DFT results

We ran r2SCAN+rVV10 on the reaction Si-O + HF → Si-F + H-O of one molecule with one Si-O bond in a-La2Si2O7 (one scissile bond of 1.64 Å chosen for a low-energy product, 4 O around the attacked Si, 1 Si and 2 La around the leaving O at 96° and 108° to the scissile bond) (remark: a learned potential made the glass; other bonds change too) and found that its ZPE correction to the energy of the unreacted molecule next to the bond (relative to the free gas and bare glass) is 0.03 eV and its ZPE correction to the reaction energy (from the gas-phase molecule and pristine glass) is 0.09 eV. We ran r2SCAN+rVV10 on the reaction Si-O + H2S → Si-SH + H-O of one molecule with one Si-O bond in OSG (SiCOH) with one methyl group per three Si atoms (modeled as Si30C10O55H30) (scission of a representative 1.6 Å bond, with 4 O around the attacked silicon and 2 Si subtending 145° at the leaving oxygen) (remark: the glass is a bond-switching model) and found that its ZPE correction to the energy of the unreacted molecule next to the bond (relative to the free gas and bare glass) is 0.06 eV, its zero-point energy (ZPE) contribution to the transition state energy, referenced to the isolated molecule and the empty glass is 0.05 eV and its ZPE correction to the reaction energy (from the gas-phase molecule and pristine glass) is 0.15 eV. We ran r2SCAN+rVV10 on the reaction Si-O + NH3 → Si-NH2 + H-O of one molecule with one Si-O bond in a-Zn2SiO4 (for a representative 1.64 Å bond between the Si under attack (bound to 4 O) and the leaving-group O (bound to 1 Si and 2 Zn, at 121° and 125° to the bond)) (remark: a learned potential made the glass; other bonds change too) and found that its ZPE correction to the energy of the unreacted molecule next to the bond (relative to the free gas and bare glass) is 0.18 eV and its ZPE correction to the reaction energy (from the gas-phase molecule and pristine glass) is 0.15 eV.